Crystal  Symmetry  System  Method  Highest long-lived on-site d-electron moment in the paramagnetic (PM) phase [Bohr magnetons]  Largest instantaneous d-shell moment m_inst [Bohr magnetons]
Fe5Co4  I4/mmm, No. 139  -  PBEsol+DMFT  2.162  2.534
ZrTaCr2O8  Cmmm, No. 65  S-on-O substitution (SO) (next to 2 Cr and 1 Ta), 1 in every 16 substituted  PBEsol+DMFT  2.899  3.066
RuAg2Zn5  Fmmm, No. 69  neutral Ru vacancy (VRu), 32-atom supercell  PBEsol+DMFT  0.114  1.323
FeCo4Sb4  I4/m  -  PBEsol+DMFT  2.151  2.483